| compound | symmetry | case | theory | remark | defect formation energy [eV] |
|---|---|---|---|---|---|
| Ba-Mg-Ga compound BaMg6Ga4 | #187 | neutral Mg vacancy (V_Mg) (12-fold site), relative to the pure elements, supercell of 33 atoms | HSE06 | doubtful: it includes the strain energy of another functional's geometry | 0.72 |
| lithium radium silver arsenide LiRaAgAs2 | #119 | neutral Ra vacancy (V_Ra), relative to the pure elements, supercell of 25 atoms | PBEsol | - | 3.12 |
| titanium tantalum silicide Ti3Ta3Si4 | #5 | neutral Ti antisite on the Ta site (Ti_Ta) (6-fold site), relative to the pure elements, supercell of 30 atoms | SG4 | doubtful: it includes the strain energy of another functional's geometry | -0.28 |
| gallium aluminum phosphide Ga2AlP3 | #156 | neutral Al vacancy (V_Al) (site 2 of 2), relative to the pure elements, supercell of 36 atoms | PET-OMat-S (machine-learned potential) | - | 4.79 |